Simulation summary

Co2Cu5Al (space group R-3m) by MACE-MPA-0 (machine-learned potential) => lowest optical phonon at the zone centre (negative if imaginary) 47.71 cm⁻¹